{"formula": "tetragonal lutetium oxyhydride (LuHO)", "sg": "P4/nmm, #129", "xc": "r2SCAN meta-GGA", "formation energy [eV per atom]": -2.45}
{"formula": "Fe3Zn", "sg": "P63/mmc", "xc": "r2SCAN meta-GGA", "formation energy [eV per atom]": 0.05}
{"formula": "MgBeC4", "sg": "P42/nnm", "xc": "r2SCAN meta-GGA", "formation energy [eV per atom]": 0.37}
{"formula": "tetragonal NpIr₂Si₂", "sg": "I4/mmm, #139", "xc": "DFT (PBE)", "formation energy [eV per atom]": -0.76}
{"formula": "rhombohedral Rb₄BiSnI₃", "sg": "R3m, #160", "xc": "r²SCAN+rVV10", "formation energy [eV per atom]": -1.22}
{"formula": "monoclinic ZnCoMnO₃", "sg": "Cc, #9", "xc": "r²SCAN+U", "formation energy [eV per atom]": -1.63}
{"formula": "rhombohedral BiAlO₃", "sg": "R3m, #160", "xc": "r2SCAN meta-GGA", "formation energy [eV per atom]": -2.26}
{"formula": "trigonal SnP₂Se₆", "sg": "P3̄1c, #163", "xc": "r²SCAN+rVV10", "formation energy [eV per atom]": -0.23}